Simulation summary

SevenNet-l3i5 (machine-learned potential) predicts that a neutral missing fluorine atom in sodium hexafluorobismuthate [R-3, no. 148] (32-atom cell, from the pure elements) has an E<sub>f</sub> of 2.16 eV.
r2SCAN gives the Br<sub>S</sub> defect in a sheet of YSI (sublattice concentration 1/12) (remark: doubtful) a work function of 3.82 eV.
r2SCAN+D3(BJ)-ATM predicts that the (11-20) face of corundum-type V<sub>2</sub>O<sub>3</sub> (9.5 Å thick) has a work function of 4.08 eV. Experimentally, V2O3 (R-3c) has a work function of 4.9 eV (average for clean surface).
r2SCAN predicts that a sheet of Co3NiO8 [R-3m] (1 layer) (remark: doubtful: it includes the strain energy of another functional's geometry) has a formation energy of -0.97 eV/atom.
MS-B86bl predicts that a film with its surfaces parallel to the (100) planes of Ta<sub>2</sub>WTiC<sub>4</sub> (around 9 angstroms thick, outermost titanium swapped out for hafnium) has a DOS near E<sub>F</sub> (about ±0.2 eV) of 0.391 states/eV per atom.
PBEsol gives a film with its surfaces parallel to the (110) planes of MoRu<sub>2</sub>Al (thickness t ≈ 8 Å) a unit-cell edge length a of 4.190 Å, a cell parameter along the b axis of 6.262 Å, a mean nearest-neighbor separation of 2.545 Å and a vertical height h between the lowest and highest atoms of 6.714 Å.
HSE06 gives InGaAl2O6(0 0 1) surface [C2/c, no. 15] (7.8 Å film) a specific surface energy of 1.42 J m-2.
HSE06 gives the (010) face of Hf<sub>2</sub>NbVN<sub>4</sub> [Cm] (6.2 Å thick) (remark: doubtful: it includes the strain energy of another functional's geometry) a specific surface energy of 2.67 J m-2.